Compound & Symmetry & System & Method & Result \\
\hline
Zr4TiZn & P4/mmm & - & HSE06 & DOS near E_F (about ±0.2 eV) 1.005 states/eV per atom \\
Ba2IrZnN & P4/mmm & +2% uniaxial strain along [110] & LDA & DOS near E_F (about ±0.2 eV) 0.496 states/eV per atom \\
CoHfZn & Cmcm & uniaxially strained by +0.75% along [100] & rMS-RPBEl & DOS near E_F (about ±0.2 eV) 0.533 states/eV per atom; energy difference ΔE with respect to the unstrained lattice 0.301 meV/atom; σ_uniaxial (tensile > 0) 1.265 GPa \\
Mg4NiZn3 & P4/mmm & - & HSE06 & DOS near E_F (about ±0.2 eV) 0.271 states/eV per atom \\
Mg2PdAg & Fm-3m & - & HSE06 & DOS near E_F (about ±0.2 eV) 0.294 states/eV per atom; average band velocity magnitude at E_F 12.44 10⁵ m/s \\
AuIr2 & I4/mmm & in the Ir2Pt lattice & HSE06 & DOS near E_F (about ±0.2 eV) 0.635 states/eV per atom; average band velocity magnitude at E_F 5.165 10⁵ m/s \\
Cd2SeSn2Te3 & R3m & in the Sn2Ge2SeTe3 lattice & r2SCAN+rVV10+SOC & DOS near E_F (about ±0.2 eV) 0.198 states/eV per atom \\
ScNb2Mo & Immm & - & HSE06 & DOS near E_F (about ±0.2 eV) 1.022 states/eV per atom; average band velocity magnitude at E_F 3.965 10⁵ m/s \\
NiSi2Ti & Pmn2_1 & - & rSCAN & DOS near E_F (about ±0.2 eV) 0.341 states/eV per atom \\
CMgTa2 & P6_3/mmc & - & r2SCAN & DOS near E_F (about ±0.2 eV) 0.319 states/eV per atom \\
Zr2PtPdGe2 & P-6m2 & - & PBEsol & DOS near E_F (about ±0.2 eV) 0.661 states/eV per atom; polarization-averaged intraband plasma energy 4.911 eV; unscreened plasma energy in the basal plane 3.078 eV; ħω_p,c 7.309 eV; orientationally averaged ρλ figure of merit 10.09 10⁻¹⁶ Ω m²; basal-plane ρλ 32.02 10⁻¹⁶ Ω m² \\
Hg2NiRh & P4/mmm & - & vdW-DF3-opt2 & DOS near E_F (about ±0.2 eV) 0.325 states/eV per atom; average band velocity magnitude at E_F 5.586 10⁵ m/s \\